First-principles data

compound  symmetry  method  wavelength (dip in reflectance) [nm]  reflectance (dip in reflectance) [%]
Sc2CSe  P63/mmc, No. 194  DFT (r2SCAN)  400  28
V7Sn  I4/mmm, No. 139  DFT (r2SCAN)  480  50
PtCuAl2  Fm-3m, No. 225  DFT (r2SCAN)  740  35
YZrPt2  P21/m  DFT (r2SCAN)  620  41
CrAl  P4/nmm, No. 129  DFT (r2SCAN)  600  50
LaRuSiN  P4/nmm  DFT (r2SCAN)  680  27
Sr2AgZn4In3  P-4m2, No. 115  DFT (r2SCAN)  410  50
TiPdGe  P-62m, No. 189  DFT (r2SCAN)  610  48
Ca2HfPt4Ge3  P-4m2, No. 115  DFT (r2SCAN)  650  41
BaAgAl2  R-3m, No. 166  DFT (r2SCAN)  430  39
Rb2Na(O2)4  C2/m, No. 12  DFT (r2SCAN)  730  1
Ti6Sn2C  P-3m1  DFT (r2SCAN)  410  41
Li2IrPtCd2In2  P-4m2, No. 115  DFT (r2SCAN)  440  41
Y3Ru2Hg  P4/mmm, No. 123  DFT (r2SCAN)  440  37
Hf4CuAg  P4/mmm, No. 123  DFT (r2SCAN)  580  50
TiPd3Be2  P4/mmm, No. 123  DFT (r2SCAN)  470  48
Sr2MgPd3Al4  P-4m2, No. 115  DFT (r2SCAN)  390  32
GdCu2Zn3  P6/mmm  DFT (r2SCAN)  410  33
BaCu6P4  I4/mmm, No. 139  DFT (r2SCAN)  520  11
TaPtS5  Cmcm, No. 63  r2SCAN+rVV10  630  34
Y2InAl2  P4/mbm, No. 127  DFT (r2SCAN)  440  48
YSc6Se8  Fm-3m, No. 225  DFT (r2SCAN)  590  4
Ni4CuAl5  P4/mmm  DFT (r2SCAN)  660  34
Y5Hf3N8  R-3m, No. 166  DFT (r2SCAN)  530  1
La2MgIr4Ga3  P-4m2, No. 115  DFT (r2SCAN)  560  51
Ba2PdAu3Zn4  P-4m2, No. 115  DFT (r2SCAN)  580  59
Hf2IrAl3  P63/mmc, No. 194  DFT (r2SCAN)  440  43
Sr2NiAg  Amm2, No. 38  DFT (r2SCAN)  600  52
Sc3Te  P4/mmm, No. 123  DFT (r2SCAN)  490  37
TiCoCuGa  F-43m  DFT (r2SCAN)  440  42
Y2MgSe3  I4/mmm  DFT (r2SCAN)  480  12
La2RhPd3Sn4  P-4m2, No. 115  DFT (r2SCAN)  450  35